Crystal & Case & Functional & Remark & Result \\
\hline
F loss from MoF6* to give MoF5* and F* on the Si-terminated (110) facet of Mo3Si already carrying 8.9 Si adatoms per nm² & 1.35 nm² cell & RPBE//rev-vdW-DF2 & further bonds break past the saddle & activation barrier from the adsorbed reactant 0.38 eV; energy of the transition state relative to the gas-phase reactant -0.82 eV; energy of the transition state less that on the clean surface, both relative to the gas -0.60 eV \\
O-transfer step from adsorbed POF3 to the Rh(100) surface, POF3* → PF3* + O* & - & optB88-vdW//rev-vdW-DF2 & the same calculation in rev-vdW-DF2 missed its lab check & activation barrier from the adsorbed reactant 0.14 eV; energy of the transition state relative to the gas-phase reactant -0.70 eV \\
H loss from adsorbed CH3CH2I to give CH3CHI* and H* on Mo(110) after preadsorption of 2.3 C5H5 per nm² & 1.75 nm² cell & r2SCAN+rVV10//rev-vdW-DF2 & the same calculation in rev-vdW-DF2 missed its lab check on clean surfaces' barriers; only an estimate, as no saddle converged; a reactant or product has no intact minimum; further bonds break past the saddle & activation barrier from the adsorbed reactant 0.22 eV \\
CH3CH2OH(ads) → CH3CHOH(ads) + H(ads) on Ru(0001) at a CH3 precoverage of 5.9 nm⁻² & 1.02 nm² cell & rev-vdW-DF2 & this method missed its lab check on clean surfaces' barriers & activation barrier from the adsorbed reactant 0.82 eV; reverse activation barrier from the separately adsorbed products 0.85 eV; energy of the transition state relative to the gas-phase reactant 0.34 eV \\
Si2H6* → 2 SiH3* on mixed Ni/Si-terminated NiSi(111) with 8.6 CO/nm² preadsorbed & 1.16 nm² cell & r2SCAN+rVV10//rev-vdW-DF2 & the same calculation in rev-vdW-DF2 missed its lab check on clean surfaces' barriers; the surface itself rearranges; the saddle has no imaginary mode on a rigid slab; the layer rearranges into a higher form than its reference, and a lower one may exist; DFT didn't follow the whole path & activation barrier from the adsorbed reactant 1.83 eV \\
H-transfer step from adsorbed CH3NC(CH3)O to the Co(0001) surface, CH3NC(CH3)O* → CH3C(O)NCH2* + H* & - & optB88-vdW//rev-vdW-DF2 & the same calculation in rev-vdW-DF2 missed its lab check & activation barrier from the adsorbed reactant 0.79 eV \\
reaction Ir(EtCp)(chd)* → Ir(cyclo[C(CHCH3)CHCHCHCH])(chd)* + H* on Ir(211) precovered with 7.7 CO per nm² & 1.82 nm² cell, chd: 1,3-cyclohexadiene & RPBE//rev-vdW-DF2 & an adsorbate's ring lies on the surface, and has nearly left its metal; the barrier may be far too high, as the path may not begin at the reactant's lowest pose; the reactant is unbound in this method, so this means little & activation barrier from the adsorbed reactant 2.18 eV \\
ZrBr* → Zr* + Br* on D0₂₃-ZrAl3(110), Al termination & - & r2SCAN+rVV10//rev-vdW-DF2 & the same calculation in rev-vdW-DF2 missed its lab check & activation barrier from the adsorbed reactant 1.23 eV \\
the reaction Al(N(CH3)2)2(iPr-amd)* → Al(N(CH3)2)(iPr-amd)* + N(CH3)2* on Al/Cu-terminated θ-CuAl2(101) & iPr-amd: N,N'-diisopropylacetamidinate & RPBE//rev-vdW-DF2 & the reactant is unbound in this method, so this means little & activation barrier from the adsorbed reactant 0.28 eV \\
reaction Cu(hfac)* → Cu(CF3C(O)CC(CF3)O)* + H* on Al/Cu-terminated η2-CuAl(001) (axes b < c < a) & hfac: hexafluoroacetylacetonate & rev-vdW-DF2 & this method missed its lab check; the barrier may be too low, as DFT didn't follow the whole path; a much lower path may exist & activation barrier from the adsorbed reactant 1.72 eV \\
formation of SiH3* and H* from SiH4* on the Co/Si-terminated CoSi(100) slab with CH2CHCH2 preadsorbed at a surface density of 3.4 nm⁻² & 1.17 nm² cell & optB88-vdW//rev-vdW-DF2 & the same calculation in rev-vdW-DF2 missed its lab check on clean surfaces' barriers; the layer rearranges into a higher form than its reference, and a lower one may exist; it may split as it lands & activation barrier from the adsorbed reactant 0.17 eV \\
formation of RhCl* and Cl* from RhCl2* on the Al/Rh-terminated RhAl(110) slab with CH preadsorbed at a surface density of 7.9 nm⁻² & 1.01 nm² cell & r2SCAN+rVV10//rev-vdW-DF2 & the same calculation in rev-vdW-DF2 missed its lab check on clean surfaces' barriers; the surface itself rearranges; the barrier may be too high, as the path starts above the reactants' lowest state; the saddle has no imaginary mode on a rigid slab; the layer rearranges into a higher form than its reference, and a lower one may exist; the search may have missed a lower arrangement of the layer; the barrier may be too low, as DFT didn't follow the whole path & activation barrier from the adsorbed reactant 1.72 eV; reverse activation barrier from the separately adsorbed products 1.26 eV \\
CHOH(ads) → CH(ads) + OH(ads) on NiAl(100) with Al termination & - & r2SCAN+rVV10//rev-vdW-DF2 & the same calculation in rev-vdW-DF2 missed its lab check & activation barrier from the adsorbed reactant 0.03 eV \\
reaction Si2Cl6* → 2 SiCl3* on Si-terminated C54-TiSi2(111) precovered with 3.7 N(CH3)2 per nm² & 1.36 nm² cell & optB88-vdW//rev-vdW-DF2 & the same calculation in rev-vdW-DF2 missed its lab check on clean surfaces' barriers; only an estimate, as no saddle converged & activation barrier from the adsorbed reactant 1.80 eV; energy of the transition state relative to the gas-phase reactant 1.11 eV \\
Si3H8* → SiH3SiH2* + SiH3* on Ni-precovered, Si-terminated NiSi2(111) (15.6 Ni/nm²) & 1.15 nm² cell & RPBE//rev-vdW-DF2 & an adsorbate has partly split; it may split as it lands; the barrier may be far too high, as the path may not begin at the reactant's lowest pose; the saddle is mainly another motion than the bond's breaking & activation barrier from the adsorbed reactant 0.72 eV \\
surface reaction cyclo[C(CH3)(SiI2)CHCHCHCH](ads) → cyclo[C(CH3)(SiI)CHCHCHCH](ads) + I(ads) on ScSi(010) with Sc/Si termination (cell with c < a < b) & - & RPBE//rev-vdW-DF2 & a pose with a barely broken bond is lower; further bonds break past the saddle & activation barrier from the adsorbed reactant 0.24 eV \\